Simulation summary

Compound, Case, Method, Remark, Result
rearranged OH-bearing amorphous InGaZnO4 slab with 6.9 F atoms per nm² in place of OH, in-plane supercell area: 1.16 nm2, HSE06//r2SCAN+rVV10, one patch of a glass that a learned potential made, "vacuum level shift relative to the unmodified surface, referenced to the electrostatic potential deep in the slab 1.77 eV"
gas-phase electron-impact dissociative ionization SiCl2Br + e⁻ → Br⁺ + SiCl2 + 2e⁻, -, PBE0-D3(BJ)//ωB97X-D3(BJ), not checked against measurements, reaction threshold energy from thermochemistry at 0 K 14.08 eV